Computed values

According to DFT-LDA, Sc-doped wurtzite ZnO with Sc on 4.17% of cation sites and charge-compensating vacancies on 2.08% of cation sites (stress-free, one quasi-random Zn45Sc2O48 cell, single domain) (remark: not checked against measurements; functionals disagree widely) has a piezoelectric constant e33 of 2.69 C/m².
At the DFT-LDA level, hexagonal wurtzite Al$_{0.75}$Sc$_{0.25}$N with a cation-site Hf fraction of 4.17% and an anion-site C fraction of 4.17% (stress-free, one quasi-random Al34Sc12Hf2C2N46 cell, single domain) (remark: not checked against measurements) shows a piezoelectric constant e33 of 2.84 C/m², a piezoelectric constant e31 of -0.84 C/m², a piezoelectric constant e15 of -0.25 C/m² and a piezoelectric constant e31,f of a clamped film of -2.73 C/m².
At the DFT (r2SCAN) level, the polar Pca2₁ phase of ZrO$_{2}$ with 6.25 cat.% Lu and 6.25 cat.% Nb (stress-free, one quasi-random Zr28Lu2Nb2O64 cell, single domain, axis 1 the long one and 3 along the polarization as counted from fluorite) (remark: not checked against measurements) shows a piezoelectric constant e33 of -1.52 C/m², a piezoelectric constant e31 of -2.18 C/m², a piezoelectric constant e32 of -1.95 C/m², a piezoelectric constant e15 of -0.33 C/m² and a piezoelectric constant e24 of 0.78 C/m².
At the DFT-LDA level, wurtzite Zn$_{0.67}$Mg$_{0.33}$O with 8.33% Sr on the cation sublattice (stress-free, one quasi-random Zn28Mg16Sr4O48 cell, single domain) (remark: not checked against measurements) shows a piezoelectric constant e33 of 1.58 C/m², a piezoelectric constant e31 of -0.60 C/m², a piezoelectric constant e15 of -0.52 C/m² and a piezoelectric constant e31,f of a clamped film of -1.56 C/m².